* GaIn2PSb2 [C2/m, No. 12]: DFT (PBE) formation energy 0.03 eV/atom
* O3SrZr [Amm2, No. 38]: MACE-MPA-0 (machine-learned potential) formation energy -3.36 eV/atom; vs experiment: O3SrZr (Pnma): formation enthalpy = -1767.3 kJ/mol (298 K)